First-principles data

Within DFT-PBE, the (11-20) surface of ScVNO (R3m) (4.5 Å film) (remark: doubtful: it includes the strain energy of another functional's geometry) is found to have a surface energy of 2.0 J/m2.
In the lab, ZrC (Fm-3m) shows a mean surface energy of 0.9 J/m². Within PET-OMAD-S (machine-learned potential), the (110) facet of rocksalt zirconium(IV) carbide (Fm$\bar{3}$m) (slab thickness = 10.0 Å) is found to have a surface energy of 3.4 J/m2.
The (001) facet of MoSi2-type Ti$_2$Zn (slab thickness = 5.4 Å) was studied in DFT (LDA) (remark: doubtful: it includes the strain energy of another functional's geometry), where its surface energy equals 2.8 J/m2.
Within PBE+D3(BJ), the (110) surface of chalcopyrite CuAlSe2 (I-42d) (5.9 Å film) (remark: doubtful: it includes the strain energy of another functional's geometry) is found to have a surface energy of 0.6 J/m2.
Within DFT-PBE, the (11$\bar{2}$0) facet of AuAg (R$\bar{3}$m) (slab thickness = 5.8 Å) is found to have a surface energy of 0.9 J/m2.
The (10-10) surface of MgAg (R-3m) (4.3 Å film) was studied in PET-OMAD-S (machine-learned potential), where its surface energy equals 0.9 J/m2.
Within MEAM (force field), the (110) surface of PtCu (P4mm) (5.8 Å film) is found to have a surface energy of 1.9 J/m2.
Within MACE-MPA-0 (machine-learned potential), the (11$\bar{2}$0) facet of ZrNbC$_2$ (R$\bar{3}$m) (slab thickness = 9.6 Å) is found to have a surface energy of 2.8 J/m2.
The (010) facet of Al$_3$P$_2$As (Imm2) (slab thickness = 5.9 Å) was studied in DFT (r2SCAN), where its surface energy equals 1.1 J/m2.
The (001) surface of Ta2NbSi6 (C222) (6.6 Å film) was studied in PET-OMAD-S (machine-learned potential), where its surface energy equals 2.3 J/m2.
Within optB88-vdW, the (10$\bar{1}$0) facet of In$_5$GaN$_6$ (P31m) (slab thickness = 5.2 Å) (remark: doubtful: it includes the strain energy of another functional's geometry) is found to have a surface energy of 1.6 J/m2.
Within DFT-PBEsol, the (010) facet of ordered Sc$_{0.5}$Al$_{0.5}$N (Pna2$_1$) (slab thickness = 3.4 Å) is found to have a surface energy of 1.7 J/m2.
The (010) facet of titanium monosilicide (Cmmm) (slab thickness = 8.3 Å) was studied in PBE+rVV10L (remark: doubtful: it includes the strain energy of another functional's geometry), where its surface energy equals 1.4 J/m2.
Within DFT-PBE, the (11$\bar{2}$0) facet of Li$_2$NbBiO$_6$ (R$\bar{3}$) (slab thickness = 7.9 Å) is found to have a surface energy of 0.9 J/m2.
The (110) surface of Cd3SeS2 (Cmc21) (12.6 Å film) was studied in DFT-PBEsol, where its surface energy equals 0.4 J/m2.
Within PET-OMat-S (machine-learned potential), the (10$\bar{1}$0) facet of MoAl$_5$ (P6$_3$22) (slab thickness = 12.7 Å) is found to have a surface energy of 1.9 J/m2.
Within DFT-PBE, the (110) facet of chalcopyrite copper indium disulfide (slab thickness = 3.9 Å) is found to have a surface energy of 0.3 J/m2.
The (111) surface of Ba (Fm-3m) (10.7 Å film) was studied in DFT-PBEsol, where its surface energy equals 0.4 J/m2.
The (11-20) surface of AuCuSn2 (P-6m2) (10.6 Å film) was studied in DFT (r2SCAN) (remark: doubtful: it includes the strain energy of another functional's geometry), where its surface energy equals 0.8 J/m2.
Experiment gives Co (Fm-3m) a mean surface energy of 2.282 J/m² (high temperature, near melting point). The (110) facet of cobalt metal (Fm$\bar{3}$m) (slab thickness = 7.5 Å) was studied in EAM (force field), where its surface energy equals 2.6 J/m2.
Within DFT (LDA), the (11-20) surface of AlBNAs (R3m) (6.5 Å film) (remark: doubtful: it includes the strain energy of another functional's geometry) is found to have a surface energy of 1.5 J/m2.
The (010) surface of MnP-type PtGe (Pnma) (9.2 Å film) was studied in MACE-MPA-0 (machine-learned potential), where its surface energy equals 1.1 J/m2.
Within DFT-PBE, the (001) facet of nickel diarsenide (C2/c) (slab thickness = 7.9 Å) (remark: doubtful: it includes the strain energy of another functional's geometry) is found to have a surface energy of 0.9 J/m2.
The (100) facet of Ga$_2$AsCl (Pmn2$_1$) (slab thickness = 4.0 Å) was studied in DFT (r2SCAN) (remark: doubtful: it includes the strain energy of another functional's geometry), where its surface energy equals 0.2 J/m2.